First-principles data

compound  symmetry  theory  net moment [μB/atom]
vanadium(IV) telluride  Pa$\bar{3}$  HISS  1.00
lanthanum manganese palladium nitride La$_{4}$MnPdN$_{4}$  Cmmm  DFT (LDA)  0.34